DFT results

HfFeSi2 [No. 71], (010) surface plane, HfSi3 (out of HfSi4) termination above Si and, on the other side, Si (out of HfSi4) termination above Si | r²SCAN | average surface energy: 2.11 J m⁻² | average tensile surface stress (τ_11 + τ_22)/2: 2.8 N/m
SrPtIn6 [No. 123], (100) surface plane, Sr (out of SrPtIn2) termination above 4 In and, on the other side, PtIn2 (out of SrPtIn2) termination above 4 In | r²SCAN | average surface energy: 0.82 J m⁻² | average tensile surface stress (τ_11 + τ_22)/2: 0.4 N/m
Ti3Ni4Sb4 [No. 121], (101) surface plane, Sb termination above Ni and, on the other side, Ni termination above TiSb and Ni | r²SCAN | average surface energy: 1.64 J m⁻² | average tensile surface stress (τ_11 + τ_22)/2: 1.2 N/m
Fe14GaGe [Cmmm], (110) surface, ending in Fe3Ge over 4 Fe and, on the other side, ending in 4 Fe over Fe3Ga | r²SCAN | average surface energy: 2.27 J m⁻² | average tensile surface stress (τ_11 + τ_22)/2: 1.7 N/m
BaSrLaBiO6 [No. 2], (001) surface plane, 2 O termination above LaBi and, on the other side, O termination above BaSr, O and O | r²SCAN | average surface energy: 0.89 J m⁻² | energy of filled surface states above the top of the valence band: 0.39 eV | depth of empty surface states below the conduction band minimum: 0.73 eV | average tensile surface stress (τ_11 + τ_22)/2: 0.6 N/m
BaRh2GaGe [No. 107], (001) surface plane, a half layer of Ba termination above Ge and, on the other side, a half layer of Ba termination above Ga | r²SCAN | average surface energy: 0.81 J m⁻² | average tensile surface stress (τ_11 + τ_22)/2: 0.3 N/m
Sc11Si10 [No. 139], (101) surface plane, Sc termination above Sc, Si and 2 Si and, on the other side, Si termination above 4 Sc | r²SCAN | average surface energy: 1.50 J m⁻² | average tensile surface stress (τ_11 + τ_22)/2: 1.1 N/m
Y8CuAl3 [No. 186], (0001) surface plane, a half layer of Y termination above 3 Y and 3 Al and, on the other side, a half layer of Y termination above Y | r²SCAN | average surface energy: 1.24 J m⁻² | average tensile surface stress (τ_11 + τ_22)/2: 1.1 N/m